* Hf5 In4 Ir2 [No. 55]: r2SCAN DOS at the Fermi level (SOC included) 0.24 per eV per atom
* Ni3 Pt1 Se6 Tl2 [No. 164]: r2SCAN+SOC band gap Eg including spin-orbit coupling (r2SCAN) 0.12 eV
* Al4 Cd1 S1 Sb4 [No. 160]: r2SCAN+rVV10 K0 57 GPa
* Tl3NpSn2Te6 [C2/m]: r2SCAN+rVV10 5s-projected local density of states at the Fermi level per eV per tellurium atom 0.009, 5p-projected local density of states at the Fermi level per eV per tellurium atom 0.56
* Hg3 S2 Se1 Tl6 [No. 12]: r2SCAN+rVV10 imaginary part of the dielectric constant due to interband transitions at 0.5 eV 2.2, imaginary part of the dielectric constant due to interband transitions at 0.75 eV 1.3, imaginary part of the dielectric constant due to interband transitions at 1 eV 1.5, imaginary part of the dielectric constant due to interband transitions at 1.25 eV 2.6, imaginary part of the dielectric constant due to interband transitions at 1.5 eV 6.4, imaginary part of the dielectric constant due to interband transitions at 2 eV 10
* In1 Pt2 Y2 [No. 127]: r2SCAN bare intraband plasma frequency ħω_p 4.38 eV, smallest eigenvalue of the unscreened plasma frequency tensor 4.25 eV, lowest plasmon frequency 12.95 eV, −Re(ε)/Im(ε) at a wavelength of 633 nm 0.03, solar energy absorption of an opaque layer 40 %, luminous transmittance T_lum for a 10 nm thin film 28 %
* Ag2 Cu2 La3 [No. 12]: r2SCAN second-order elastic constant C44 19.6 GPa, second-order elastic constant C55 16.8 GPa, second-order elastic constant C66 10.3 GPa, second-order elastic constant C15 1.1 GPa, second-order elastic constant C25 3.8 GPa, second-order elastic constant C35 6.8 GPa
* BaSrTi2OSe2F2 [I4mm]: r2SCAN average partial charge on barium by Bader partitioning 1.56 e, average partial charge on strontium by Bader partitioning 1.64 e, average partial charge on titanium by Bader partitioning 1.39 e, average partial charge on oxygen by Bader partitioning -1.44 e, average partial charge on selenium by Bader partitioning -1.40 e, average partial charge on fluorine by Bader partitioning -0.86 e
* mullite-type Bi2Ga2Al2O9: r2SCAN electron DOS effective mass 0.69 m0, effective density of states in the conduction band at 300 K 1.4e+19 cm^-3, gap to the next-higher conduction band 0.64 eV, effective mass of holes 3.4 m0, valence-band density-of-states effective mass 6.8 m0, effective density of states at the valence band edge at 300 K 4.5e+20 cm^-3
* Ga1 Pt5 Si1 [No. 123]: r2SCAN bare intraband plasma frequency ħω_p 4.44 eV, smallest eigenvalue of the unscreened plasma frequency tensor 4.37 eV, lowest plasmon frequency 17.17 eV, −Re(ε)/Im(ε) at a wavelength of 633 nm 0.10, solar energy absorption of an opaque layer 39 %, luminous transmittance T_lum for a 10 nm thin film 16 %
* B2 Ir1 La2 N2 Ru1 [No. 115]: r2SCAN absorption cross section per particle volume (C_abs/V) for a small sphere immersed in water, 400 to 700 nm 21 μm²/μm³, absorption cross section per particle volume (C_abs/V) for a small sphere immersed in water, 700 to 1350 nm 7.0 μm²/μm³
* NiCo2SiO4 [Cm]: r2SCAN+U CBM effective mass 0.54 m0
* Al3 La1 O6 [No. 15]: GW (G₀W₀@r2SCAN) theoretical smallest direct band-gap energy Eg,dir 6.97 eV, quasiparticle weight at the valence band maximum 0.78, quasiparticle residue at the bottom of the conduction band 0.85, theoretical band gap with SOC 6.88 eV, theoretical spin-orbit-corrected direct band-gap energy 6.97 eV
* O6 Pt2 Sc1 [No. 162]: HSE06 theoretical single-spin-channel band gap 3.62 eV
* Ba3 Er2 F2 O5 [No. 139]: HSE06 (remark: 4f levels left out) theoretical energy gap 5.21 eV
* GaC3H7S2 [No. 2]: r2SCAN+rVV10 shifted to the HSE06 gap n(589 nm) at 22° from the a axis 1.83, index of refraction at 589 nm along a principal axis tilted 15° from b 1.91, refractive index at 589 nm at 33° to the c axis 1.95
* Be1 Hg1 Zr1 [No. 63]: r2SCAN absorptive part ε2 of the interband dielectric function averaged from 800 to 2500 nm 26
* Ag5 Au3 Ba2 [No. 72]: r2SCAN EFG tensor eigenvalue Vzz for Ba 2.18 ×10²¹ V/m², electric field gradient asymmetry η at the barium nucleus 0.25, magnitude of the Ba quadrupole coupling constant 12.5 MHz, highest Ba NQR frequency 6.29 MHz
* ScMgNiGa [F-43m]: r2SCAN Sc 3d orbital occupancy per atom 2.1, band center ε_3d − EF of occupied Sc states -1.89 eV, Ni 3d orbital occupancy per atom 8.9, band center ε_3d − EF of occupied Ni states -1.56 eV, Ga 4s orbital occupancy per atom 1.4, band center ε_4s − EF of occupied Ga states -6.78 eV
* Co1 Cu3 Zr4 [No. 25]: r2SCAN ρλ along the worst axis 56.4 ×10⁻¹⁶ Ω m²
* Heusler Co2FeSi: r2SCAN theoretical energy gap 0.00 eV
* B2 Na3 O6 Y1 [No. 14]: r2SCAN me* (20° from [100]) 0.51 m0, electron effective mass along b 0.59 m0, electron mass 16° off the [101] direction 0.61 m0
* Li2CuAs2 [C2/m]: HSE06 theoretical energy gap 0.00 eV
* Mo1 Ni2 Pd1 [No. 47]: r2SCAN imaginary part of the dielectric constant due to interband transitions at 0.5 eV 59, imaginary part of the dielectric constant due to interband transitions at 0.75 eV 49, imaginary part of the dielectric constant due to interband transitions at 1 eV 53, imaginary part of the dielectric constant due to interband transitions at 1.25 eV 51, imaginary part of the dielectric constant due to interband transitions at 1.5 eV 42, imaginary part of the dielectric constant due to interband transitions at 2 eV 37